Relaxed structures from a DFT study of Sn at the coincidence interface of Mo(110) with Si-terminated 3C-SiC(111)

They can include metastable forms and reference structures, such as a clean host or a free molecule. Learned potentials proposed many of the starting structures, and made any amorphous part.

A slab (C40Mo69Si40Sn, net moment 2 μB), relaxed in r2SCAN with the first 32 atoms held:
150
Lattice="-2.7286 7.7175 0 -10.9142 0 0 0 0 34.14" pbc="T T F"
Si -5.492 0.038 13.994
Si -0.035 0.038 13.994
Si -10.912 3.148 14.042
Si -5.455 3.148 14.042
Si -8.202 4.701 14.045
Si -2.745 4.701 14.045
Si -10.917 6.227 13.978
Si -5.46 6.227 13.978
Si -8.182 1.572 14.055
Si -2.725 1.572 14.055
C -7.278 0.025 14.513
C -1.821 0.025 14.513
C -10.006 4.699 14.537
C -4.549 4.699 14.537
C -12.711 6.24 14.628
C -7.254 6.24 14.628
C -7.26 3.145 14.731
C -1.803 3.145 14.731
C -10.028 1.592 14.758
C -4.571 1.592 14.758
Mo -12.339 5.031 16.548
Mo -6.882 5.031 16.548
Mo -11.343 2.441 16.65
Mo -8.581 2.448 16.601
Mo -5.886 2.441 16.65
Mo -3.124 2.448 16.601
Mo -13.046 7.61 16.584
Mo -10.358 7.602 16.65
Mo -7.589 7.61 16.584
Mo -4.901 7.602 16.65
Mo -9.587 5.02 16.657
Mo -4.13 5.02 16.657
Si -5.511 0.048 6.502
Si -0.054 0.048 6.502
Si -8.242 1.587 6.505
Si -2.785 1.587 6.505
Si -10.969 3.136 6.501
Si -5.512 3.136 6.501
Si -8.239 4.677 6.5
Si -2.781 4.677 6.5
Si -10.966 6.224 6.502
Si -5.509 6.224 6.502
C -7.318 0.047 7.099
C -1.861 0.047 7.099
C -10.051 1.594 7.099
C -4.594 1.594 7.099
C -7.324 3.131 7.096
C -1.866 3.131 7.096
C -10.049 4.68 7.095
C -4.592 4.68 7.095
C -12.776 6.221 7.094
C -7.318 6.221 7.094
Si -7.311 0.047 8.998
Si -1.854 0.047 8.998
Si -10.044 1.594 9.001
Si -4.587 1.594 9.001
Si -7.317 3.132 8.998
Si -1.86 3.132 8.998
Si -10.041 4.679 8.997
Si -4.584 4.679 8.997
Si -12.766 6.221 8.996
Si -7.309 6.221 8.996
C -9.122 0.054 9.605
C -3.665 0.054 9.605
C -6.401 1.59 9.619
C -0.944 1.59 9.62
C -9.128 3.137 9.62
C -3.671 3.137 9.62
C -11.852 4.671 9.606
C -6.395 4.671 9.606
C -9.117 6.221 9.611
C -3.66 6.221 9.611
Si -3.655 0.05 11.498
Si -9.112 0.05 11.498
Si -6.394 1.593 11.516
Si -0.937 1.593 11.516
Si -9.121 3.14 11.52
Si -3.664 3.14 11.52
Si -11.844 4.675 11.501
Si -6.387 4.675 11.5
Si -9.114 6.217 11.507
Si -3.658 6.217 11.507
C -10.913 0.052 12.111
C -5.456 0.052 12.111
C -8.213 1.605 12.144
C -2.756 1.604 12.143
C -10.937 3.124 12.139
C -5.48 3.124 12.139
C -8.185 4.675 12.132
C -2.728 4.674 12.132
C -10.934 6.219 12.082
C -5.477 6.219 12.082
Mo -9.497 1.159 18.832
Mo -6.763 1.177 18.791
Mo -4.044 1.159 18.837
Mo -1.305 1.175 18.792
Mo -10.446 3.724 18.787
Mo -7.71 3.744 18.82
Mo -4.989 3.725 18.784
Mo -2.254 3.745 18.821
Mo -11.35 6.298 18.826
Mo -8.594 6.312 18.837
Mo -5.895 6.297 18.829
Mo -3.135 6.313 18.839
Mo -8.609 2.444 21.03
Mo -3.148 2.447 21.015
Mo -11.339 2.45 21.032
Mo -5.879 2.45 21.041
Mo -12.236 5.014 21.045
Mo -6.789 5.022 21.033
Mo -13.162 7.592 21.029
Mo -7.709 7.599 21.044
Mo -9.517 5.032 21.055
Mo -4.06 5.024 21.053
Mo -10.429 7.582 21.058
Mo -4.975 7.589 21.065
Mo -4.972 3.724 23.241
Mo -6.797 1.143 23.289
Mo -9.525 1.163 23.277
Mo -4.076 1.15 23.284
Mo -1.339 1.158 23.255
Mo -10.428 3.741 23.272
Mo -7.703 3.732 23.27
Mo -2.242 3.736 23.278
Mo -11.34 6.318 23.276
Mo -8.613 6.3 23.283
Mo -5.893 6.305 23.25
Mo -3.146 6.302 23.264
Mo -11.332 2.431 25.496
Mo -8.62 2.445 25.478
Mo -5.897 2.448 25.493
Mo -3.164 2.46 25.502
Mo -12.232 5.03 25.533
Mo -9.546 5.021 25.509
Mo -6.819 5.011 25.465
Mo -4.089 5.049 25.498
Mo -13.133 7.576 25.51
Mo -10.414 7.595 25.528
Mo -4.974 7.593 25.489
Mo -7.691 7.565 25.559
Mo -1.365 1.082 27.622
Mo -9.612 1.22 27.607
Mo -6.815 1.336 27.57
Mo -4.077 1.299 27.592
Mo -10.425 3.589 27.573
Mo -7.628 3.72 27.595
Mo -2.247 3.719 27.571
Mo -4.941 3.79 27.589
Mo -3.135 6.235 27.564
Sn -6.043 6.366 28.054

A slab (C40Mo69Si40Sn, net moment 1.9 μB), relaxed in r2SCAN with the first 32 atoms held:
150
Lattice="-2.7286 7.7175 0 -10.9142 0 0 0 0 34.14" pbc="T T F"
Si -5.492 0.038 13.994
Si -0.035 0.038 13.994
Si -10.912 3.148 14.042
Si -5.455 3.148 14.042
Si -8.202 4.701 14.045
Si -2.745 4.701 14.045
Si -10.917 6.227 13.978
Si -5.46 6.227 13.978
Si -8.182 1.572 14.055
Si -2.725 1.572 14.055
C -7.278 0.025 14.513
C -1.821 0.025 14.513
C -10.006 4.699 14.537
C -4.549 4.699 14.537
C -12.711 6.24 14.628
C -7.254 6.24 14.628
C -7.26 3.145 14.731
C -1.803 3.145 14.731
C -10.028 1.592 14.758
C -4.571 1.592 14.758
Mo -12.339 5.031 16.548
Mo -6.882 5.031 16.548
Mo -11.343 2.441 16.65
Mo -8.581 2.448 16.601
Mo -5.886 2.441 16.65
Mo -3.124 2.448 16.601
Mo -13.046 7.61 16.584
Mo -10.358 7.602 16.65
Mo -7.589 7.61 16.584
Mo -4.901 7.602 16.65
Mo -9.587 5.02 16.657
Mo -4.13 5.02 16.657
Si -5.511 0.048 6.502
Si -0.054 0.048 6.502
Si -8.242 1.587 6.505
Si -2.785 1.587 6.505
Si -10.969 3.136 6.501
Si -5.512 3.136 6.501
Si -8.239 4.677 6.5
Si -2.781 4.677 6.5
Si -10.966 6.224 6.502
Si -5.509 6.224 6.502
C -7.318 0.047 7.098
C -1.861 0.047 7.098
C -10.051 1.593 7.099
C -4.594 1.593 7.099
C -7.324 3.131 7.096
C -1.867 3.131 7.096
C -10.049 4.68 7.095
C -4.592 4.68 7.095
C -12.776 6.221 7.094
C -7.318 6.221 7.094
Si -7.311 0.047 8.998
Si -1.854 0.047 8.998
Si -10.044 1.594 9.001
Si -4.587 1.594 9.001
Si -7.317 3.132 8.998
Si -1.86 3.132 8.998
Si -10.041 4.679 8.997
Si -4.584 4.679 8.997
Si -12.766 6.221 8.996
Si -7.309 6.221 8.996
C -9.122 0.053 9.605
C -3.665 0.053 9.605
C -6.401 1.59 9.619
C -0.944 1.59 9.619
C -9.128 3.137 9.62
C -3.671 3.137 9.62
C -11.852 4.671 9.606
C -6.395 4.671 9.606
C -9.117 6.221 9.611
C -3.66 6.221 9.611
Si -9.112 0.05 11.498
Si -3.655 0.05 11.498
Si -6.395 1.593 11.516
Si -0.938 1.593 11.516
Si -9.121 3.14 11.52
Si -3.664 3.14 11.52
Si -11.844 4.674 11.501
Si -6.387 4.674 11.5
Si -9.115 6.217 11.507
Si -3.658 6.217 11.507
C -10.914 0.052 12.111
C -5.456 0.052 12.111
C -8.213 1.604 12.143
C -2.756 1.604 12.143
C -10.937 3.124 12.139
C -5.48 3.124 12.139
C -8.185 4.675 12.132
C -2.728 4.674 12.132
C -10.934 6.219 12.082
C -5.477 6.219 12.082
Mo -9.497 1.159 18.833
Mo -6.763 1.177 18.796
Mo -4.043 1.159 18.832
Mo -1.304 1.175 18.792
Mo -10.443 3.722 18.787
Mo -7.708 3.746 18.823
Mo -4.988 3.727 18.782
Mo -2.25 3.743 18.823
Mo -11.345 6.296 18.821
Mo -8.595 6.311 18.84
Mo -5.893 6.299 18.824
Mo -3.129 6.312 18.838
Mo -5.873 2.45 21.036
Mo -3.146 2.449 21.012
Mo -11.331 2.45 21.041
Mo -8.605 2.451 21.04
Mo -12.229 5.014 21.049
Mo -6.785 5.02 21.033
Mo -13.151 7.589 21.022
Mo -7.702 7.597 21.044
Mo -9.516 5.034 21.057
Mo -4.058 5.027 21.053
Mo -10.429 7.588 21.066
Mo -4.967 7.595 21.051
Mo -4.961 3.733 23.242
Mo -6.796 1.147 23.276
Mo -9.519 1.168 23.284
Mo -4.069 1.157 23.275
Mo -1.328 1.159 23.25
Mo -10.414 3.749 23.288
Mo -7.692 3.736 23.268
Mo -2.232 3.745 23.272
Mo -11.334 6.315 23.299
Mo -8.608 6.296 23.275
Mo -5.88 6.309 23.251
Mo -3.14 6.31 23.259
Mo -8.609 2.447 25.487
Mo -3.153 2.439 25.498
Mo -11.351 2.452 25.497
Mo -5.917 2.452 25.505
Mo -12.246 5.031 25.526
Mo -9.502 5.021 25.544
Mo -4.056 5.025 25.483
Mo -6.783 5.054 25.455
Mo -13.13 7.592 25.528
Mo -10.397 7.568 25.528
Mo -7.713 7.584 25.523
Mo -4.957 7.587 25.481
Mo -6.715 1.223 27.532
Mo -3.997 1.145 27.575
Mo -1.341 1.124 27.628
Mo -9.521 1.27 27.569
Mo -10.552 3.643 27.556
Mo -4.979 3.713 27.575
Mo -2.312 3.696 27.589
Mo -5.808 6.269 27.625
Mo -3.269 6.307 27.618
Sn -7.789 3.93 28.007

A slab (C40Mo69Si40Sn, net moment 9.8 μB), relaxed in r2SCAN with the first 32 atoms held:
150
Lattice="-2.7286 7.7175 0 -10.9142 0 0 0 0 34.14" pbc="T T F"
Si -5.492 0.038 13.994
Si -0.035 0.038 13.994
Si -10.912 3.148 14.042
Si -5.455 3.148 14.042
Si -8.202 4.701 14.045
Si -2.745 4.701 14.045
Si -10.917 6.227 13.978
Si -5.46 6.227 13.978
Si -8.182 1.572 14.055
Si -2.725 1.572 14.055
C -7.278 0.025 14.513
C -1.821 0.025 14.513
C -10.006 4.699 14.537
C -4.549 4.699 14.537
C -12.711 6.24 14.628
C -7.254 6.24 14.628
C -7.26 3.145 14.731
C -1.803 3.145 14.731
C -10.028 1.592 14.758
C -4.571 1.592 14.758
Mo -12.339 5.031 16.548
Mo -6.882 5.031 16.548
Mo -11.343 2.441 16.65
Mo -8.581 2.448 16.601
Mo -5.886 2.441 16.65
Mo -3.124 2.448 16.601
Mo -13.046 7.61 16.584
Mo -10.358 7.602 16.65
Mo -7.589 7.61 16.584
Mo -4.901 7.602 16.65
Mo -9.587 5.02 16.657
Mo -4.13 5.02 16.657
Si -5.509 0.048 6.498
Si -0.052 0.048 6.498
Si -8.241 1.59 6.499
Si -2.784 1.59 6.499
Si -10.969 3.135 6.499
Si -5.512 3.135 6.499
Si -8.239 4.677 6.498
Si -2.782 4.677 6.498
Si -10.966 6.221 6.497
Si -5.509 6.221 6.497
C -7.32 0.047 7.096
C -1.863 0.047 7.096
C -10.052 1.593 7.099
C -4.595 1.593 7.099
C -7.324 3.133 7.098
C -1.867 3.133 7.098
C -10.049 4.678 7.096
C -4.592 4.678 7.096
C -12.777 6.222 7.095
C -7.319 6.221 7.095
Si -7.312 0.047 8.998
Si -1.855 0.047 8.998
Si -10.045 1.594 9.001
Si -4.588 1.594 9.001
Si -7.317 3.133 8.999
Si -1.86 3.133 8.999
Si -10.041 4.678 8.998
Si -4.584 4.678 8.998
Si -12.767 6.221 8.997
Si -7.31 6.221 8.997
C -9.122 0.053 9.605
C -3.665 0.053 9.605
C -6.402 1.59 9.618
C -0.944 1.59 9.618
C -9.128 3.137 9.62
C -3.671 3.137 9.62
C -11.853 4.672 9.606
C -6.396 4.672 9.606
C -9.118 6.221 9.61
C -3.661 6.221 9.61
Si -3.655 0.05 11.498
Si -9.112 0.05 11.498
Si -6.395 1.593 11.516
Si -0.938 1.593 11.516
Si -9.121 3.14 11.52
Si -3.664 3.14 11.52
Si -11.844 4.675 11.501
Si -6.387 4.675 11.501
Si -9.115 6.217 11.507
Si -3.658 6.217 11.507
C -10.914 0.053 12.11
C -5.456 0.052 12.11
C -8.213 1.604 12.143
C -2.756 1.604 12.143
C -10.937 3.124 12.138
C -5.48 3.124 12.138
C -8.185 4.675 12.131
C -2.728 4.674 12.131
C -10.934 6.219 12.081
C -5.477 6.219 12.081
Mo -9.497 1.16 18.833
Mo -6.761 1.178 18.794
Mo -4.041 1.16 18.834
Mo -1.302 1.177 18.794
Mo -10.439 3.723 18.785
Mo -7.704 3.747 18.823
Mo -4.988 3.726 18.782
Mo -2.247 3.744 18.821
Mo -11.348 6.296 18.821
Mo -8.59 6.312 18.84
Mo -5.894 6.302 18.822
Mo -3.134 6.311 18.84
Mo -8.602 2.449 21.035
Mo -11.336 2.451 21.037
Mo -5.869 2.453 21.046
Mo -3.149 2.453 21.017
Mo -12.229 5.015 21.04
Mo -6.775 5.017 21.034
Mo -4.049 5.038 21.043
Mo -13.144 7.599 21.028
Mo -7.702 7.602 21.042
Mo -9.514 5.035 21.055
Mo -10.42 7.59 21.064
Mo -4.969 7.592 21.061
Mo -1.323 1.17 23.248
Mo -6.795 1.142 23.277
Mo -9.519 1.169 23.27
Mo -4.069 1.153 23.29
Mo -10.413 3.744 23.282
Mo -7.69 3.738 23.27
Mo -4.96 3.73 23.263
Mo -2.231 3.748 23.274
Mo -11.34 6.323 23.274
Mo -8.595 6.305 23.272
Mo -5.882 6.317 23.262
Mo -3.138 6.306 23.258
Mo -3.117 2.444 25.511
Mo -11.322 2.468 25.492
Mo -8.563 2.453 25.513
Mo -5.868 2.488 25.471
Mo -12.25 5.037 25.535
Mo -9.524 5.034 25.49
Mo -4.068 5.025 25.494
Mo -6.81 5.062 25.494
Mo -13.137 7.6 25.517
Mo -10.423 7.562 25.469
Mo -4.945 7.589 25.483
Mo -7.723 7.614 25.569
Mo -7.697 3.866 27.534
Mo -3.903 1.159 27.57
Mo -9.594 1.287 27.589
Mo -10.421 3.644 27.563
Mo -5.033 3.732 27.61
Mo -2.275 3.711 27.574
Mo -5.76 6.278 27.645
Mo -3.255 6.308 27.628
Mo -1.279 1.147 27.66
Sn -6.716 1.129 27.939

A slab (C40Mo69Si40Sn, net moment 9.8 μB), relaxed in r2SCAN with the first 32 atoms held:
150
Lattice="-2.7286 7.7175 0 -10.9142 0 0 0 0 34.14" pbc="T T F"
Si -5.492 0.038 13.994
Si -0.035 0.038 13.994
Si -10.912 3.148 14.042
Si -5.455 3.148 14.042
Si -8.202 4.701 14.045
Si -2.745 4.701 14.045
Si -10.917 6.227 13.978
Si -5.46 6.227 13.978
Si -8.182 1.572 14.055
Si -2.725 1.572 14.055
C -7.278 0.025 14.513
C -1.821 0.025 14.513
C -10.006 4.699 14.537
C -4.549 4.699 14.537
C -12.711 6.24 14.628
C -7.254 6.24 14.628
C -7.26 3.145 14.731
C -1.803 3.145 14.731
C -10.028 1.592 14.758
C -4.571 1.592 14.758
Mo -12.339 5.031 16.548
Mo -6.882 5.031 16.548
Mo -11.343 2.441 16.65
Mo -8.581 2.448 16.601
Mo -5.886 2.441 16.65
Mo -3.124 2.448 16.601
Mo -13.046 7.61 16.584
Mo -10.358 7.602 16.65
Mo -7.589 7.61 16.584
Mo -4.901 7.602 16.65
Mo -9.587 5.02 16.657
Mo -4.13 5.02 16.657
Si -5.509 0.048 6.498
Si -0.052 0.048 6.498
Si -8.241 1.59 6.499
Si -2.784 1.59 6.499
Si -10.969 3.135 6.499
Si -5.512 3.135 6.498
Si -8.239 4.677 6.498
Si -2.781 4.677 6.498
Si -10.966 6.221 6.497
Si -5.509 6.221 6.497
C -7.32 0.047 7.096
C -1.863 0.047 7.096
C -10.052 1.593 7.099
C -4.595 1.593 7.099
C -7.324 3.133 7.098
C -1.867 3.133 7.098
C -10.049 4.678 7.096
C -4.592 4.678 7.096
C -12.776 6.222 7.095
C -7.319 6.221 7.095
Si -7.312 0.047 8.998
Si -1.855 0.047 8.998
Si -10.045 1.594 9.001
Si -4.588 1.594 9.001
Si -7.317 3.133 8.999
Si -1.86 3.133 8.999
Si -10.041 4.678 8.998
Si -4.584 4.678 8.998
Si -12.767 6.221 8.997
Si -7.31 6.221 8.997
C -9.122 0.054 9.605
C -3.665 0.053 9.605
C -6.402 1.59 9.618
C -0.944 1.59 9.618
C -9.128 3.137 9.62
C -3.671 3.137 9.62
C -11.853 4.672 9.606
C -6.396 4.672 9.606
C -9.118 6.221 9.61
C -3.661 6.221 9.61
Si -9.112 0.05 11.498
Si -3.655 0.05 11.498
Si -6.395 1.593 11.516
Si -0.938 1.593 11.516
Si -9.121 3.14 11.52
Si -3.664 3.14 11.52
Si -11.844 4.675 11.501
Si -6.387 4.675 11.501
Si -9.115 6.217 11.507
Si -3.658 6.217 11.507
C -10.914 0.052 12.11
C -5.456 0.052 12.11
C -8.213 1.604 12.143
C -2.756 1.604 12.143
C -10.937 3.124 12.138
C -5.48 3.124 12.138
C -8.185 4.675 12.131
C -2.728 4.674 12.131
C -10.934 6.219 12.081
C -5.477 6.219 12.081
Mo -9.497 1.16 18.836
Mo -6.761 1.178 18.796
Mo -4.042 1.158 18.835
Mo -1.302 1.178 18.792
Mo -10.44 3.725 18.783
Mo -7.706 3.744 18.818
Mo -4.987 3.727 18.784
Mo -2.25 3.743 18.822
Mo -11.349 6.296 18.823
Mo -8.592 6.313 18.835
Mo -5.892 6.298 18.83
Mo -3.134 6.314 18.835
Mo -8.604 2.448 21.032
Mo -5.873 2.449 21.04
Mo -3.147 2.448 21.021
Mo -11.342 2.451 21.041
Mo -12.229 5.019 21.035
Mo -9.514 5.03 21.046
Mo -6.786 5.024 21.033
Mo -13.151 7.592 21.024
Mo -7.702 7.601 21.048
Mo -4.049 5.021 21.056
Mo -10.417 7.584 21.061
Mo -4.968 7.589 21.06
Mo -4.966 3.732 23.25
Mo -4.069 1.148 23.278
Mo -9.511 1.162 23.266
Mo -6.792 1.151 23.277
Mo -1.328 1.158 23.25
Mo -10.419 3.749 23.27
Mo -7.692 3.736 23.278
Mo -2.228 3.732 23.285
Mo -11.332 6.311 23.274
Mo -8.604 6.305 23.288
Mo -5.878 6.31 23.255
Mo -3.146 6.304 23.264
Mo -11.309 2.443 25.486
Mo -5.87 2.434 25.507
Mo -8.607 2.461 25.467
Mo -3.138 2.463 25.488
Mo -12.241 5.023 25.537
Mo -9.534 5.032 25.521
Mo -6.794 5.032 25.491
Mo -4.058 5.022 25.461
Mo -13.12 7.58 25.491
Mo -10.418 7.591 25.524
Mo -7.703 7.566 25.508
Mo -4.981 7.602 25.51
Mo -1.222 1.088 27.607
Mo -9.559 1.236 27.601
Mo -6.854 1.354 27.577
Mo -10.408 3.603 27.568
Mo -7.661 3.707 27.586
Mo -2.331 3.659 27.577
Mo -5.014 3.802 27.622
Mo -5.668 6.243 27.644
Mo -3.209 6.291 27.625
Sn -4.023 1.157 28.078

A slab (C40Mo69Si40Sn, net moment 9.8 μB), relaxed in r2SCAN with the first 32 atoms held:
150
Lattice="-2.7286 7.7175 0 -10.9142 0 0 0 0 34.14" pbc="T T F"
Si -5.492 0.038 13.994
Si -0.035 0.038 13.994
Si -10.912 3.148 14.042
Si -5.455 3.148 14.042
Si -8.202 4.701 14.045
Si -2.745 4.701 14.045
Si -10.917 6.227 13.978
Si -5.46 6.227 13.978
Si -8.182 1.572 14.055
Si -2.725 1.572 14.055
C -7.278 0.025 14.513
C -1.821 0.025 14.513
C -10.006 4.699 14.537
C -4.549 4.699 14.537
C -12.711 6.24 14.628
C -7.254 6.24 14.628
C -7.26 3.145 14.731
C -1.803 3.145 14.731
C -10.028 1.592 14.758
C -4.571 1.592 14.758
Mo -12.339 5.031 16.548
Mo -6.882 5.031 16.548
Mo -11.343 2.441 16.65
Mo -8.581 2.448 16.601
Mo -5.886 2.441 16.65
Mo -3.124 2.448 16.601
Mo -13.046 7.61 16.584
Mo -10.358 7.602 16.65
Mo -7.589 7.61 16.584
Mo -4.901 7.602 16.65
Mo -9.587 5.02 16.657
Mo -4.13 5.02 16.657
Si -5.509 0.048 6.498
Si -0.052 0.048 6.498
Si -8.241 1.59 6.499
Si -2.784 1.59 6.499
Si -10.969 3.135 6.499
Si -5.512 3.135 6.499
Si -8.239 4.677 6.498
Si -2.781 4.677 6.498
Si -10.966 6.221 6.497
Si -5.508 6.221 6.497
C -7.32 0.047 7.096
C -1.863 0.047 7.096
C -10.052 1.593 7.099
C -4.595 1.593 7.099
C -7.324 3.133 7.098
C -1.867 3.133 7.098
C -10.049 4.678 7.096
C -4.592 4.678 7.096
C -12.777 6.221 7.095
C -7.319 6.221 7.095
Si -7.312 0.047 8.998
Si -1.855 0.047 8.998
Si -10.045 1.594 9.001
Si -4.588 1.594 9.001
Si -7.318 3.133 8.999
Si -1.86 3.133 8.999
Si -10.041 4.678 8.998
Si -4.584 4.678 8.998
Si -12.767 6.221 8.997
Si -7.31 6.221 8.997
C -9.122 0.053 9.605
C -3.665 0.053 9.605
C -6.402 1.59 9.618
C -0.944 1.59 9.618
C -9.129 3.137 9.62
C -3.671 3.137 9.62
C -11.853 4.672 9.606
C -6.396 4.672 9.606
C -9.118 6.221 9.61
C -3.661 6.221 9.61
Si -9.112 0.05 11.498
Si -3.655 0.05 11.498
Si -6.395 1.593 11.516
Si -0.938 1.593 11.516
Si -9.121 3.14 11.52
Si -3.664 3.14 11.52
Si -11.844 4.675 11.501
Si -6.387 4.675 11.501
Si -9.115 6.217 11.507
Si -3.658 6.217 11.507
C -10.914 0.052 12.11
C -5.456 0.053 12.11
C -8.213 1.604 12.143
C -2.756 1.604 12.143
C -10.937 3.124 12.138
C -5.48 3.124 12.138
C -8.185 4.675 12.131
C -2.728 4.674 12.131
C -10.934 6.219 12.081
C -5.477 6.219 12.081
Mo -9.496 1.161 18.833
Mo -6.759 1.178 18.795
Mo -4.039 1.158 18.836
Mo -1.306 1.177 18.794
Mo -10.44 3.723 18.783
Mo -7.706 3.748 18.822
Mo -4.982 3.724 18.787
Mo -2.247 3.749 18.818
Mo -11.342 6.3 18.823
Mo -8.588 6.314 18.837
Mo -5.891 6.299 18.825
Mo -3.13 6.314 18.837
Mo -8.595 2.448 21.042
Mo -5.872 2.449 21.033
Mo -3.146 2.442 21.022
Mo -11.333 2.452 21.035
Mo -12.231 5.012 21.044
Mo -6.775 5.019 21.03
Mo -13.149 7.594 21.02
Mo -7.698 7.6 21.039
Mo -9.508 5.036 21.053
Mo -4.057 5.029 21.06
Mo -10.424 7.585 21.057
Mo -4.961 7.589 21.058
Mo -4.939 3.73 23.243
Mo -6.766 1.144 23.293
Mo -9.524 1.176 23.265
Mo -4.055 1.165 23.271
Mo -1.323 1.174 23.252
Mo -7.679 3.723 23.264
Mo -10.413 3.756 23.276
Mo -2.22 3.753 23.272
Mo -11.337 6.329 23.275
Mo -8.6 6.284 23.258
Mo -5.884 6.319 23.274
Mo -3.134 6.313 23.254
Mo -8.612 2.448 25.467
Mo -11.304 2.48 25.498
Mo -5.865 2.452 25.505
Mo -3.139 2.457 25.516
Mo -6.721 4.914 25.481
Mo -12.245 5.042 25.521
Mo -9.511 5.023 25.521
Mo -4.03 5.037 25.479
Mo -13.156 7.607 25.504
Mo -10.53 7.603 25.501
Mo -4.936 7.601 25.499
Sn -7.792 7.429 25.808
Mo -9.584 1.264 27.627
Mo -6.84 1.347 27.584
Mo -10.384 3.636 27.564
Mo -7.561 3.668 27.645
Mo -2.261 3.762 27.581
Mo -5.686 6.279 27.639
Mo -1.28 1.191 27.653
Mo -3.879 1.353 27.695
Mo -4.933 3.8 27.688
Mo -3.232 6.353 27.66

A slab (C40Mo70Si40Sn, net moment 5.9 μB), relaxed in r2SCAN with the first 32 atoms held:
151
Lattice="-2.7286 7.7175 0 -10.9142 0 0 0 0 34.14" pbc="T T F"
Si -5.492 0.038 13.994
Si -0.035 0.038 13.994
Si -10.912 3.148 14.042
Si -5.455 3.148 14.042
Si -8.202 4.701 14.045
Si -2.745 4.701 14.045
Si -10.917 6.227 13.978
Si -5.46 6.227 13.978
Si -8.182 1.572 14.055
Si -2.725 1.572 14.055
C -7.278 0.025 14.513
C -1.821 0.025 14.513
C -10.006 4.699 14.537
C -4.549 4.699 14.537
C -12.711 6.24 14.628
C -7.254 6.24 14.628
C -7.26 3.145 14.731
C -1.803 3.145 14.731
C -10.028 1.592 14.758
C -4.571 1.592 14.758
Mo -12.339 5.031 16.548
Mo -6.882 5.031 16.548
Mo -11.343 2.441 16.65
Mo -8.581 2.448 16.601
Mo -5.886 2.441 16.65
Mo -3.124 2.448 16.601
Mo -13.046 7.61 16.584
Mo -10.358 7.602 16.65
Mo -7.589 7.61 16.584
Mo -4.901 7.602 16.65
Mo -9.587 5.02 16.657
Mo -4.13 5.02 16.657
Sn -7.322 0.048 4.431
Si -5.572 0.046 6.497
Si -0.054 0.05 6.489
Si -8.208 1.539 6.497
Si -2.789 1.588 6.492
Si -10.965 3.137 6.49
Si -5.511 3.137 6.491
Si -8.238 4.668 6.489
Si -2.776 4.682 6.49
Si -5.513 6.224 6.489
Si -10.934 6.271 6.495
C -1.864 0.048 7.09
C -10.038 1.591 7.074
C -4.606 1.583 7.076
C -7.323 3.119 7.078
C -1.866 3.131 7.088
C -10.05 4.688 7.076
C -4.59 4.681 7.088
C -12.762 6.228 7.072
C -7.331 6.226 7.071
C -7.321 0.046 7.257
Si -1.854 0.047 8.991
Si -10.039 1.592 8.989
Si -4.592 1.591 8.99
Si -7.317 3.129 8.989
Si -1.86 3.133 8.992
Si -10.04 4.682 8.988
Si -4.584 4.678 8.99
Si -12.762 6.224 8.986
Si -7.313 6.223 8.985
Si -7.312 0.047 9.082
C -9.134 0.054 9.626
C -3.666 0.053 9.597
C -6.396 1.6 9.64
C -0.941 1.59 9.609
C -9.128 3.138 9.609
C -3.672 3.135 9.61
C -11.851 4.673 9.598
C -6.397 4.672 9.594
C -9.112 6.211 9.632
C -3.658 6.221 9.602
Si -9.12 0.05 11.508
Si -3.655 0.05 11.493
Si -6.39 1.6 11.526
Si -0.937 1.593 11.511
Si -9.12 3.139 11.515
Si -3.663 3.139 11.514
Si -11.843 4.675 11.496
Si -6.386 4.675 11.495
Si -9.11 6.209 11.517
Si -3.657 6.217 11.502
C -10.919 0.052 12.114
C -5.455 0.052 12.113
C -8.214 1.605 12.145
C -2.756 1.604 12.139
C -10.936 3.124 12.135
C -5.476 3.129 12.142
C -8.182 4.67 12.135
C -2.727 4.674 12.127
C -10.934 6.218 12.084
C -5.477 6.219 12.078
Mo -9.496 1.161 18.832
Mo -6.761 1.179 18.796
Mo -4.041 1.16 18.834
Mo -1.302 1.177 18.792
Mo -10.441 3.725 18.786
Mo -7.706 3.746 18.82
Mo -4.986 3.727 18.783
Mo -2.248 3.746 18.821
Mo -11.346 6.299 18.823
Mo -8.592 6.313 18.837
Mo -5.892 6.3 18.827
Mo -3.131 6.313 18.839
Mo -11.333 2.452 21.037
Mo -8.603 2.451 21.036
Mo -5.871 2.452 21.038
Mo -3.146 2.451 21.014
Mo -12.229 5.016 21.046
Mo -6.782 5.023 21.03
Mo -13.148 7.594 21.026
Mo -7.702 7.601 21.042
Mo -9.511 5.036 21.053
Mo -4.052 5.029 21.052
Mo -10.422 7.586 21.06
Mo -4.967 7.593 21.059
Mo -1.327 1.167 23.25
Mo -6.785 1.15 23.275
Mo -9.513 1.166 23.275
Mo -4.064 1.156 23.276
Mo -7.693 3.737 23.273
Mo -4.962 3.733 23.255
Mo -2.228 3.746 23.274
Mo -10.419 3.752 23.279
Mo -11.331 6.319 23.285
Mo -8.603 6.3 23.287
Mo -5.882 6.313 23.254
Mo -3.138 6.307 23.256
Mo -5.89 2.446 25.495
Mo -11.315 2.458 25.495
Mo -8.602 2.451 25.471
Mo -3.145 2.451 25.511
Mo -12.245 5.036 25.541
Mo -9.523 5.029 25.523
Mo -6.796 5.03 25.504
Mo -4.063 5.028 25.479
Mo -13.138 7.591 25.504
Mo -10.411 7.591 25.523
Mo -7.69 7.585 25.541
Mo -4.956 7.592 25.48
Mo -1.292 1.122 27.63
Mo -9.599 1.228 27.611
Mo -3.999 1.186 27.568
Mo -6.817 1.297 27.571
Mo -10.391 3.604 27.568
Mo -7.602 3.674 27.613
Mo -2.291 3.718 27.568
Mo -5 3.78 27.63
Mo -5.763 6.29 27.634
Mo -3.256 6.331 27.633
